r2SCAN+U run on VTi7F24 (space group #2) finished: formation enthalpy = -3.62 eV atom⁻¹